DFT results

| Crystal | Space group | System | Functional | Remark | Result |
|---|---|---|---|---|---|
| gaseous HBr | - | name: hydrogen bromide | binary-encounter-Bethe (BEB) theory on Hartree-Fock orbitals with an ωB97M-V threshold | not checked against measurements | ⟨σ_ion v⟩ for Maxwellian electrons at kT_e = 2 eV 1.2e-16 m³/s; ⟨σ_ion v⟩ for Maxwellian electrons at kT_e = 3 eV 1.1e-15 m³/s; ⟨σ_ion v⟩ for Maxwellian electrons at kT_e = 5 eV 7.2e-15 m³/s; ⟨σ_ion v⟩ for Maxwellian electrons at kT_e = 10 eV 3.6e-14 m³/s |
| diamond cubic elemental silicon | - | H_{i}-Ag_{Si}, charge -1, spin 1/2, about Cs symmetry, nucleus: Ag with 1 H at 1.76 Å and 4 Si at 2.36 to 2.79 Å, part of the defect, 2.45 Å from the atom with the most spin | DFT-HSE06 | not fully relaxed | atomic spin population (Voronoi partitioning) 0.154 electrons; N_s↑ − N_s↓ in the atom's PAW sphere -0.002 electrons; p-orbital spin population in the atom's PAW sphere 0.026 electrons; d-projected spin magnetization within the atom's PAW sphere 0.039 electrons |
| ordinary-density a-SiO2 constructed with a bond-switching algorithm | - | one CO2 molecule, at the minimum-energy site of one simulation cell, centre 2.85 Å from the closest atom of the guest-free glass, closest contact C···O = 2.87 Å | r²SCAN+rVV10 | not checked against measurements; the glass is a bond-switching model | E_sol (vs. free gas, < 0 if bound) -0.47 eV; change in zero-point energy on dissolution 0.02 eV |
| amorphous InGaZnO4 quenched at 3 K/ps | - | metal atom (of those within 4 Å) whose 1s level changes most at an O vacancy (charge +2) | LAK ΔSCF on r²SCAN geometries | not checked against measurements; a learned potential made the glass; without the cell's charged background, about 0.2 eV higher per unit of positive charge; some sites include a lasting rearrangement of the glass | Zn 2p XPS binding-energy shift from the element's average in the defect-free film (lowest of 11 sites occupied by Zn) 0.26 eV; ΔBE(Zn 2p) relative to the Zn mean in the defect-free film (max of 11 Zn sites) 1.20 eV; mean Zn 2p core-level binding-energy shift over the 4 sites bonded to 3 O (relative to the Zn mean in the defect-free film) 1.01 eV; mean Zn 2p core-level binding-energy shift over the 7 sites bonded to 4 O (relative to the Zn mean in the defect-free film) 0.59 eV |
| free-standing monolayer 1H-MoS2 with three empty S columns about one ring | - | laterally periodic 75-atom layer | r²SCAN+rVV10 | - | energy of the highest occupied state referenced to the vacuum level -5.76 eV; lowest unoccupied molecular orbital (LUMO) energy with respect to vacuum -5.40 eV |
| polar orthorhombic (Pca21) ZrO2 with Ba on 3.12% of the cation sites and Ta on 6.25% of the cation sites | - | stress-free, one quasi-random Zr29Ta2BaO64 cell | DFT-PBEsol | not checked against measurements | average ion-clamped dielectric constant ε_∞ 5.56 |
| HfO2 | P21/c | baddeleyite structure, axes a < b < c, β = 100°, in shear on (011) along [100], other stresses relaxed | RPBE | - | τ_true(γ = 1.4%) 1.33 GPa; τ_true(γ = 3.5%) 3.20 GPa; τ_true(γ = 5.2%) 4.62 GPa; τ_true(γ = 6.1%) 5.23 GPa; τ_true(γ = 7%) 5.78 GPa; τ_true(γ = 8.8%) 6.40 GPa |
| aqueous conversion of [Cu(NH3)2(H2O)4]²⁺ (octahedral, doublet) to [Cu(NH3)2(H2O)3]²⁺ (square pyramidal, doublet) | - | reaction balanced with liquid water | LC-ωPBE-D3(BJ)/SMD//B3LYP-D4 with no outer waters | not checked against measurements | Gibbs energy change under standard-state conditions at 25 °C 0.5 kJ/mol |
| MoH2(cyclo[CCHCHCHCH])Cp adsorbed on Mo/N-terminated β-Mo2N(001) | - | - | rev-vdW-DF2 | - | d_min(Mo_ads-Mo_surf) 2.78 angstrom; nearest surface Mo distance from adsorbate C 2.23 angstrom; nearest surface Mo distance from adsorbate H 1.87 angstrom; longest Mo-C bond length in the adsorbate 2.38 angstrom; longest carbon-carbon bond length in the adsorbate 1.51 angstrom; longest Mo-H bond length in the adsorbate 1.87 angstrom |
| V_O + Se near the interface of a-Al2O3 on a-InGaZnO4 | - | a-Al2O3 side of interface 1, d = 0.6 Å | DFT-HSE06 | one site in one model; a lower structure may be missing; includes a wider rearrangement of the stack; not checked against measurements | E_bind of Se (isolated-atom reference, positive = stable against loss of the atom), same charge +2 with and without the atom -0.03 eV; Se binding energy with E_F at the conduction band edge of a-InGaZnO4 (free-atom reference, positive = bound) 0.70 eV |
| ZrO2:Fe (Pca2₁, 6.25% cation-site substitution, 1.56% of O sites vacant for charge balance) | - | fully relaxed, one Zr30Fe2O63 SQS, uniform switching through the tetragonal P4_2/nmc structure | DFT (LDA) | the same calculation in r2SCAN+rVV10 missed its lab check; real films switch at far lower fields | E_c,int from the path's maximum slope, forward direction 9.0 MV/cm; homogeneous-switching coercive field from the path's steepest slope, backward 7.2 MV/cm |
| diamond-cubic Ge | Fd-3m | As on Ge's site next to interstitial F, at the measured lattice, charge 0 | DFT-r2SCAN | such values missed their lab check; one k-point can split like atoms by about 0.3 eV | initial-state ΔBE(Ge 2p) vs. defect-free crystal (single atom at r = 0.3 Å from defect center) 0.22 eV; mean initial-state Ge 2p binding energy shift of 3 atoms at 2.5 Å from the defect centre, relative to the pristine crystal -0.13 eV; initial-state Ge 2p core-level binding energy shift relative to the pristine crystal, averaged over 3 atoms at 4.0 Å from the defect center (lower value of 2 inequivalent site types at that distance) -0.10 eV; average initial-state Ge 2p core-level shift (CLS, binding-energy scale) from pristine bulk for 3 atoms in the shell 4.0 Å from the defect center, higher in value of the shell's 2 environments 0.35 eV; initial-state Ge 2p core-level binding energy shift relative to the pristine crystal, averaged over 3 atoms at 4.7 Å from the defect center (lower value of 2 inequivalent site types at that distance) -0.12 eV; initial-state Ge 2p core-level binding energy shift relative to the pristine crystal for an atom 4.7 Å from the defect center (higher value of 2 inequivalent site types at that distance) 0.07 eV |
| gaseous pyridine | - | N atom (bonded to 2 C), isolated molecule | r²SCAN ΔSCF on r²SCAN+rVV10 geometries | - | N 1s XPS binding energy on the vacuum scale with single-line experimental calibration 404.58 eV; N 1s chemical shift referenced to the nitrogen atom bonded to 3 H in the free NH3 molecule -0.94 eV; initial-state N 1s chemical shift referenced to N bonded to 3 H atoms in the free NH3 molecule 0.59 eV; electronic relaxation part of the nitrogen 1s XPS shift, referenced to N attached to 3 H in NH3 vapour -1.53 eV |
| SrTiO3 (perovskite, 4 f.u.) with Sc-for-Ti substitution (×2) and O vacancy (×1) | - | lowest-energy configuration found, relaxed at zero stress, space group Cm, pseudocubic axes a ≤ b ≤ c, single domain, clamped, 0 K | DFT-PBEsol | the same calculation in r2SCAN+rVV10 missed its lab check; omits the quantum motion that keeps real SrTiO3 non-polar | dielectric constant along c between fields of ±1 MV/cm 32.9; induced dipole moment per unit volume at 1 MV/cm along +c or −c, whichever is dielectrically stiffer 2.82 μC cm⁻²; stored energy density at 1 MV/cm along c (stiffer field polarity) 1.40 J/cm³; polarization change ΔP from 0 to 1 MV/cm along the softer of the ±c directions 2.84 μC cm⁻²; stored energy density at 1 MV/cm along c (softer field polarity) 1.42 J/cm³ |
| clean Mo(110) surface | - | surface Mo atom (bonded to 10 Mo, and to Al of the adsorbate; 0.1 Å below the adsorbate-free surface's top heavy atom; one of 2 alike) beside reacted AlMe2(OiPr) (split into C4H10AlO (on Mo) and CH3 (on Mo)), adsorbed at an areal density of 0.89/nm² | r²SCAN+rVV10 | other products may be lower | d_min(Mo–Mo) 2.57 angstrom; d_max(Mo–Mo) 3.24 angstrom; Mo–Al bond length to the adsorbate 2.62 angstrom |
| amorphous mixed oxide of indium, gallium and zinc in the atomic proportions 4:1:1 | - | O atom (bonded to 2 In and 1 Ga at 1.82 to 2.08 Å), pristine structure from quench run 2 | LAK on r²SCAN geometries | such values missed their lab check; a learned potential made the glass | NQCC C_Q for ¹⁷O 3.53 MHz |
| (10-10)-oriented wurtzite ZnO with 4.5 HBr/nm² adsorbed on a previously adsorbate-free surface | - | reaction HBr(g) → HBr(surface, split or whole), 1.34 nm^2 surface supercell | r²SCAN+rVV10 | not checked against measurements | integral reaction energy at this coverage, averaged from zero coverage -2.48 eV; mean energy of reaction for raising the coverage from 3.0 per nm² to this value -2.34 eV |
| gas-phase electron-impact dissociative ionization Ni(O2CH) + e⁻ → O2CH⁺ (rearranged) + Ni + 2e⁻ | - | - | PBE0-D3(BJ)//ωB97X-D3(BJ) | not checked against measurements | thermodynamic energy threshold E_thr at 0 K 11.51 eV |
| Xe + Ta system (two neutral atoms in free space) | - | lowest electronic state found, positive when Ta carries the partial positive charge | scalar-relativistic r²SCAN | - | electric dipole moment at an internuclear distance of 0.9 Å -4.68 D; electric dipole moment at an internuclear distance of 1 Å -3.68 D; electric dipole moment at an internuclear distance of 1.1 Å -2.52 D; electric dipole moment at an internuclear distance of 1.2 Å -1.76 D; electric dipole moment at an internuclear distance of 1.3 Å -1.24 D; electric dipole moment at an internuclear distance of 1.4 Å -0.20 D |
| dissociation of an isolated RhH3 molecule into RhH2 and H⁻ upon capture of a free electron | - | - | r²SCAN-D4//ωB97X-D3(BJ) | not checked against measurements | thermodynamic energy threshold E_thr at 0 K 2.25 eV |
| amorphous In-Ga-Zn oxide (In:Ga:Zn = 1:1:4) | - | In atom (neighbours O at 2.12, 2.15, 2.17, 2.20 and 2.25 Å; nearest metal Ga at 3.00 Å; 2.13 Å from the defect) at an O vacancy (charge +1; the missing O was bonded to 1 In, 1 Ga and 1 Zn; nearest metals Ga at 1.7 Å, In at 2.1 Å, Zn at 2.4 Å, In at 3.5 Å and In at 3.5 Å) | DFT-r2SCAN | a learned potential made the glass; it may ionize in a larger cell; this form is never the stable one in HSE06 | N_s↑ − N_s↓ in the atom's PAW sphere 0.021 electrons; p-orbital spin population in the atom's PAW sphere 0.016 electrons; d spin density integrated over the atom's PAW sphere 0.005 electrons |
| bare β-Si3N4(0001) | - | etch step COF2(g) → COF (on 1 N and 1 Si) + F (on 1 Si) (COF2 breaking its C-F bond), 1.50 nm² cell | r²SCAN+rVV10 | the surface is metastable, as it has a lower form | computed pre-reaction bandgap of the thin slab with surface states 2.87 eV; computed electronic gap of the thin slab model with surface-bound products, counting surface states 2.75 eV |
| cubic GaP (gallium monophosphide) | F-43m | under [110] uniaxial tensile stress | DFT-r2SCAN | - | volume change at 15% tensile strain 7.3 %; volume change at 17.5% tensile strain 8.2 %; volume change at 20% tensile strain 9.1 %; volume change at 22.5% tensile strain 9.9 %; volume change at 25% tensile strain 9.9 %; volume change at 27.5% tensile strain 9.8 % |
| clean CoSi2(111) surface with Si–Co–Si trilayer termination | - | O atom (in C4H10AlO; bonded to C and Al, and to Si of the surface) of reacted AlMe2(OiPr) (split into C4H10AlO (on Co and Si) and CH3 (on Si)), adsorbed at an areal density of 0.91/nm² | r²SCAN on r²SCAN+rVV10 geometries | other products may be lower | ground-state QTAIM charge of O -1.47 e; final-state partial charge on O from Bader analysis, including the charge of the core hole -0.90 e; Bader electrons gained by the adsorbate upon core-hole creation (overestimates the charge transfer) 0.45 |
| aqueous [Ru(C2H6O2)(H2O)4]³⁺ | - | octahedral, doublet, ligand bound by 2 alcohol OH, protonated at coordinated alcohol O ×2; ligand, in any protonation state: ethylene glycol | B3LYP-D4/C-PCM with no outer waters | - | highest normal-mode frequency (harmonic) 3773 cm-1 |
| gas-phase dissociation SiHMe → SiH + CH3 | - | - | PBE0-D3(BJ)//ωB97X-D3(BJ) | not checked against measurements | dissociation energy at 0 K 3.05 eV |
| gas-phase reaction AlH2(dmap) → AlH(dmap) + H | - | dmap: 1-dimethylamino-2-propoxide | a collision-limit estimate on r²SCAN-D4//PBE0-D3(BJ) with Lindemann falloff | not checked against measurements | log k upper limit (base 10, k in s⁻¹) at 300 °C and 100 Pa N2 -15.5 |
| gas-phase dissociative ionization e⁻ + Hf(NEtMe) → Hf + NEtMe⁺ (rearranged) + 2 e⁻ | - | - | r²SCAN-D4//ωB97X-D3(BJ) | not checked against measurements; an atom's spin-orbit lowering may be too small | thermodynamic energy threshold E_thr at 0 K 9.18 eV |
| amorphous In-Ga oxide (In:Ga = 2:1) | - | O atom (bonded to 4 In; 3.82 Å from the defect) at interstitial H (charge -1; as a hydroxyl; nearest metals In at 2.5 Å, Ga at 2.5 Å, In at 2.6 Å, In at 2.6 Å and In at 2.9 Å) | LAK on r²SCAN geometries | such values missed their lab check; a learned potential made the glass; it may ionize in a larger cell; metals trap two of the electrons, and in HSE06 such forms are almost never as stable as charge +1; includes a lasting rearrangement of the glass | NQCC C_Q for ¹⁷O 2.63 MHz |
| gas-phase dissociative electron attachment e⁻ + AlMe2(OH) → AlMe(OH)⁻ + CH3 | - | - | B2GP-PLYP-D3(BJ)//ωB97X-D3(BJ) | not checked against measurements | thermodynamic energy threshold E_thr at 0 K 2.48 eV |
| gaseous InMe2(NMe3) | - | name: dimethyl(trimethylamine)indium | PBE0-D3(BJ)//ωB97X-D3(BJ) | not checked against measurements | IE_v 5.86 eV; AIE 4.90 eV; vertical electron affinity (VEA) 0.22 eV; EA (adiabatic) 0.77 eV; negative-ion vertical detachment energy 1.12 eV |
| bixbyite In2O3 | Ia-3 | Ga on In's site next to a vacancy of In, charge -3, on the In site with 6 O at 2.18 Å and the In site with 6 O at 2.13 to 2.23 Å | DFT-r2SCAN | - | net Bader charge of one oxygen atom located 1.2 Å from the centre of the defect -1.27 e; O Bader charge averaged over 2 atoms located 2.5 Å from the center of the defect -1.30 e; net Bader charge of one indium atom located 2.6 Å from the centre of the defect 1.94 e; net Bader charge of one oxygen atom located 2.9 Å from the centre of the defect -1.26 e; net Bader charge of one indium atom located 3.0 Å from the centre of the defect 1.94 e; O Bader charge averaged over 2 atoms located 3.1 Å from the center of the defect -1.28 e |